Within RPBE ΔSCF on r2SCAN+rVV10 geometries, a Cl atom (bonded to Ti, and to 2 Rh of the surface; one of 2 alike) of intact adsorbed TiCl4 on bare Rh(111) (coverage 1.01 per nm²) (remark: not checked against measurements) is found to have a ΔBE(Cl 2p3/2) vs. Cl bonded to Ti in TiCl₄(g) (adsorbate-free surface work function Φ added) of -2.22 eV. the 180° DW on (101̄0) in wurtzite-type Al₀.₉₁₇Sc₀.₀₈₃N (IDB*-type inversion domain wall (zigzag), one random occupation of a 216-site cell) was studied in PBEsol on r2SCAN+rVV10 geometries (remark: not checked against measurements), where its domain wall energy equals 208 mJ/m² and its average barrier to domain-wall displacement by one step with the wall constrained to stay planar equals 465 mJ/m². Within RPBE//r2SCAN+rVV10, the etch step *Ti + *OH + HCl(g) → *Ti-Cl + H2O(g) (HCl turning OH into H2O) on TiN(111), with a full layer of O in the places of the next N, and H on one O in three (0.93 nm² cell) (remark: not checked against measurements; a lower path may exist; a structure isn't fully relaxed; a surface atom is also pulled from its site) is found to have a barrier height measured from the adsorbed state of 2.14 eV, a transition state energy with respect to the separated reactants of 1.97 eV and a barrier for the reverse step, starting from the adsorbed products of 0.89 eV. gaseous AsHBr⁺ (singlet, cation of: bromohydridoarsenic) was studied in ωB97X-D3(BJ), where its As-H internuclear distance equals 1.525 Å, its As-Br internuclear distance equals 2.191 Å and its Br–As–H interatomic angle equals 95 degrees. Within r2SCAN on HSE06 geometries, a vacancy of Ge in zinc-blende SiGe (F-43m) (an ordered alloy, charge -3, spin 1/2, about C2v symmetry, nucleus: Si with 4 Ge at 2.40 to 2.43 Å, 4.32 Å from the atom with the most spin, mean of 4 alike) (remark: a lower, rearranged state exists; the state is in doubt; the isotropic part lacks core polarization) is found to have an isotropic ²⁹Si hyperfine parameter A_iso of -15.3 MHz and a silicon-29 dipolar hyperfine coupling constant (A∥ − A_iso)/2 of -2.23 MHz. K₂SnBi (Pbcm) (r²SCAN meta-GGA geometry, axes labelled b, a, c from longest to shortest) was studied in LAK + Boltzmann transport with a constant mean free path (remark: not checked against measurements; without dispersion, so weakly bound layers or chains may lie too far apart), where its transverse orbital magnetoresistance ratio averaged over three axes for field times mean free path of 100 T nm equals 3.3 %, its transverse orbital magnetoresistance ratio averaged over three axes for field times mean free path of 1000 T nm equals 80 %, its longitudinal orbital magnetoresistance Δρ/ρ at Bℓ = 100 T nm, averaged over three axes equals 0.86 % and its longitudinal orbital magnetoresistance Δρ/ρ at Bℓ = 1000 T nm, averaged over three axes equals 6.1 %. A surface Hf atom (bonded to 6 O, and to N of the adsorbate; 1.8 Å below the adsorbate-free surface's top heavy atom; one of 2 alike) beside the adsorbed product of the step O-H* + Hf(NEtMe)4 → O-Hf(NEtMe)3* + HNEtMe on HfO₂(1̄11) (monoclinic, hydroxylated, 2.3 terminal OH nm⁻² + 2.3 bridging OH nm⁻²) (adsorption density 0.76 nm⁻²) was studied in PBEsol ΔSCF on r2SCAN+rVV10 geometries (remark: its lab check passed, but had no case like this; the product may have lower forms; less sure for a transition metal in a compound), where its binding energy offset of the hafnium 4f7/2 photoemission peak from the substrate's own peak equals -0.06 eV. Within binary-encounter-Bethe (BEB) theory on Hartree-Fock orbitals with an ωB97M-V threshold, gaseous SiHBrI (name: bromoiodosilyl radical) (remark: not checked against measurements) is found to have a total electron-impact ionization cross section at 70 eV of 12.5 Å², a total electron-impact ionization cross section at 100 eV of 11.5 Å², a total electron-impact ionization cross section at 200 eV of 8.37 Å², a total electron-impact ionization cross section at 500 eV of 4.60 Å² and a total electron-impact ionization cross section at 1000 eV of 2.71 Å². Within r2SCAN+rVV10//rev-vdW-DF2, the reaction ScCp2* → Sc(cyclo[CCHCHCHCH])(Cp)* + H* on Al/Sc-terminated Al3Sc(111) (remark: the same calculation in rev-vdW-DF2 missed its lab check) is found to have a forward activation barrier from the adsorbed reactant of 0.81 eV. A Zr atom (bonded to 6 O at 2.07 to 2.24 Å and 1 N at 2.71 Å; 2.7 Å into the amorphous ZrO2 from the electrode's outer plane) in a stack of TiN(001)/amorphous ZrO₂/TiN(001) with an excess of 5.2 O atoms nm⁻² was studied in LAK ΔSCF on r2SCAN geometries (remark: atoms' shifts narrowly missed their lab check; one small model of the interface; a final state screened by an electron from the metal, up to 1 eV under the poorly screened one; the shift's zero is unsure by a few tenths of an eV), where its ΔBE(Zr 3d) vs. the mean in amorphous ZrO₂ at 3–5.5 Å from the metal equals 0.15 eV. Within PBEsol ΔSCF on r2SCAN+rVV10 geometries, a Sb atom (bonded to 3 N) of gaseous tris(dimethylamido)antimony (Sb(NMe2)3) (isolated molecule) (remark: its lab check passed, but lacked some of these elements; its calibration, in a metal, may not carry over) is found to have a Sb 3d5/2 core ionization energy (vacuum-level reference, calibrated using one measured peak) of 534.67 eV. Within PBEsol + defect scattering theory, Clᵢ in ScSi (Cmcm) (remark: not checked against measurements) is found to have a direction-averaged residual resistivity per atomic percent in the dilute limit of 32.5 μΩ cm per at.%. defect complex of an indium vacancy and an added hydrogen atom near the a-HfO₂/a-In₃GaZn₂O₈ heterointerface (d_int = 3.2 Å (in a-In₃GaZn₂O₈, from interface #1)) was studied in TASK (remark: one site in one model; the glass itself may hold the carrier; includes a wider rearrangement of the stack; the same calculation in HSE06 missed its lab check), where its (+2/+1) charge transition level above the a-In₃GaZn₂O₈ VBM equals 0.12 eV. Within LDA, tetragonal P42/nmc HfO₂ with Te substituting 3.12% of the cations (relaxed lattice parameters and positions (zero stress), one Hf₃₁TeO₆₄ SQS, no configurational averaging) (remark: not checked against measurements; the cell is held, and may deform if free) is found to have a ⟨ε∞⟩ of 5.34. a near-interface Si2O≡Si• center with added H in HfO₂/Si(001) (0.6 Å from the bottom HfO₂/Si(001) interface (interface 2), on the Si side) was studied in r²SCAN (remark: one site in one model; a lower structure may be missing; the same calculation in HSE06 missed its lab check), where its reaction energy ΔE for passivation with a reservoir of H₂ molecules (Fermi level in the middle of the silicon band gap, negative when exothermic) equals -1.27 eV. An O atom (bonded to 3 In and 1 Ga at 2.10 to 2.27 Å) in amorphous In-Ga-Zn oxide (In:Ga:Zn = 3:1:1) (defect-free, quenched sample 1) was studied in HSE06 on r2SCAN geometries (remark: such values missed their lab check; a learned potential made the glass), where its ¹⁷O QCC (C_Q) equals -1.18 MHz.